Calculated properties

stannite Cu2CdSnTe4, uniaxial strain ε = -0.8% along [001] by PBEsol => lowest optical-branch frequency at the BZ center (negative for an imaginary mode) 41.16 1/cm
Ga (space group #63), under 12 GPa pressure by HSE06 (remark: doubtful: it relaxed to a cell whose proportions differ from the given one's by over 8%) => calculated VBM–CBM gap 0.00 eV [experiment: Ga (Cmce) at ambient pressure: band gap = 0 eV (a metal, no gap)]
Pt2ZnGa2 (space group P-3m1) by HSE06 => average volume per atom 16.3 Å^3/atom
RbNaMgSe2 (space group I-4m2) by PBEsol (remark: without LO-TO splitting) => top zone-centre optical mode 277 1/cm